Calculated properties

Crystal, Symmetry, System, Functional, E_vac − E_CBM [eV]
ordered Ge0.25Si0.75(001) surface, P-4m2, "outermost layer Si, subsurface Si and Si, from the bulk band edges", DFT-HSE06, 4.28
Rh2CdO4(100) surface, Fd-3m, "outermost layer half a plane of Cd, subsurface 2 O, from the bulk band edges", DFT-r2SCAN, 3.36
AlInBa2Se5(130) surface, Cmc21, "outermost layer 2 Se, subsurface 2 Se, from the bulk band edges", r2SCAN+rVV10, 4.01
MgCa2BaSi2O8(01-11) surface, P-3, "outermost layer half a plane of BaCa2, subsurface O, from the bulk band edges", DFT-HSE06, -1.79